compound, space group, functional, result
Ir2CrGa, P4/mmm, r²SCAN, iridium 5d density of states at the Fermi energy per eV per iridium atom 0.30; chromium 3d density of states at the Fermi energy per eV per chromium atom 0.47; gallium 4s density of states at the Fermi energy per eV per gallium atom 0.015; gallium 4p density of states at the Fermi energy per eV per gallium atom 0.090
AlRuCe, "Pnma, No. 62", r²SCAN, cerium 5d density of states at the Fermi energy per eV per cerium atom 0.50; cerium 4f density of states at the Fermi energy per eV per cerium atom 1.27; ruthenium 4d density of states at the Fermi energy per eV per ruthenium atom 0.33; aluminum 3p density of states at the Fermi energy per eV per aluminum atom 0.36
Ga2Ti8C3N3, "P-3m1, No. 164", r²SCAN, number of electrons in occupied 3d states per Ti atom 2.7; occupied Ti 3d band centre relative to EF -3.04 eV; number of electrons in occupied 4s states per Ga atom 1.2; occupied Ga 4s band centre relative to EF -6.10 eV; number of electrons in occupied 4p states per Ga atom 2.3; occupied Ga 4p band centre relative to EF -2.73 eV
CaBiCrO5, Pbca, r²SCAN+U, number of electrons in occupied 2p states per O atom 4.9; barycentre of the filled part of the O 2p band referenced to the valence band edge Ev -3.93 eV
CuLa2RbSe4, "Cmcm, No. 63", HSE, calculated direct gap Eg^dir 1.86 eV; calculated SOC-corrected band gap 1.78 eV
Y6C3Cl5, "C2/m, No. 12", r²SCAN, CIELAB lightness 54; CIELAB red-green coordinate a* 2; b* value 7; chroma in the CIE L*a*b* colour space 7
C10H8CdCl2N2, "C2/c, No. 15", r²SCAN+rVV10, number of electrons in occupied 2p states per N atom 3.6; barycentre of the filled part of the N 2p band referenced to the valence band edge Ev -3.93 eV; number of electrons in occupied 1s states per H atom 0.7; barycentre of the filled part of the H 1s band referenced to the valence band edge Ev -5.57 eV; number of electrons in occupied 4d states per Cd atom 10; barycentre of the filled part of the Cd 4d band referenced to the valence band edge Ev -6.17 eV
Fe3AgCs2F12, "P-1, No. 2", r²SCAN+U, nearest-neighbour Fe–F distance 1.87 Å; nearest-neighbour Ag–F distance 2.44 Å; nearest-neighbour Cs–F distance 2.92 Å